First-principles data

At the PBE+D3+U level, Zn2GeSe2S2 [Fmm2] ((1,1) superlattice) (remark: doubtful) shows a CBM effective mass of 0.61 m0. At the DFT (PBE) level, Mg2TeSe [P4/nmm] (2 + 2 superlattice) shows a mass per unit volume of 4.433 g/cm^3, an average nearest-neighbour interatomic distance of 2.739 angstrom, a unit-cell edge length a of 4.082 angstrom, a lattice constant c of 11.47 angstrom, an average bond length from Se to its 6 closest atoms of 2.823 angstrom and an average bond length from Te to its 6 closest atoms of 2.942 angstrom.